{"compound": "GaCuIrMg", "space_group": "No. 216", "method": "GGA-PBEsol", "V/N [Å^3/atom]": 14}
{"compound": "SnScTe", "space_group": "No. 129", "system": "at 1 GPa", "method": "PET-OMat-S (machine-learned potential)", "lowest Γ-point phonon frequency excluding acoustic modes (imaginary reported as negative) [cm^-1]": 34.28}
{"compound": "TaCdN2", "space_group": "No. 123", "method": "PET-OMat-S (machine-learned potential)", "V/N [Å^3/atom]": 12}
{"compound": "GaAl4P5", "space_group": "I-4m2", "method": "GFN1-xTB (tight binding)", "V/N [Å^3/atom]": 22}
{"compound": "CaCN2", "space_group": "R-3m", "method": "r²SCAN", "orientation-averaged phonon thermal conductivity at 300 K [W m-1 K-1]": 18.27, "κL (⊥ c, 300 K) [W m-1 K-1]": 18.21, "c-axis lattice thermal conductivity at 300 K [W m-1 K-1]": 18.40, "average κL at 300 K (isotopically pure) [W m-1 K-1]": 18.56}
{"compound": "NiPt2Fe", "space_group": "No. 123", "method": "DFT-LDA", "V/N [Å^3/atom]": 13}
{"compound": "Ca3Al2GaSi2NbO14", "space_group": "No. 5", "method": "SevenNet-l3i5 (machine-learned potential)", "formation energy from the elements [eV atom⁻¹]": -2.9}
{"compound": "Ge5SSe2Te2", "space_group": "R3m", "method": "MACE-MPA-0 (machine-learned potential)", "V/N [Å^3/atom]": 24}
{"compound": "Bi2Ti4Sb5As", "space_group": "No. 38", "method": "PET-MAD-S 1.6 (machine-learned potential)", "V/N [Å^3/atom]": 22}
{"compound": "Cd2Sn2BiAs3", "space_group": "C2", "method": "r²SCAN", "formation energy from the elements [eV atom⁻¹]": -0.1}
{"compound": "Pt3Ru6NbTa2", "space_group": "No. 12", "system": "at 6 GPa", "method": "r²SCAN", "lowest Γ-point phonon frequency excluding acoustic modes (imaginary reported as negative) [cm^-1]": 98.38}
{"compound": "Co2LaMgP2", "space_group": "No. 164", "method": "HSE", "formation energy from the elements [eV atom⁻¹]": -0.6}